Simulation summary

With BLYP, we obtain for AuCu4Al5(010) surface (Cm, No. 8) (thickness t = 8.2 Å) a workfunction of 4.13 eV.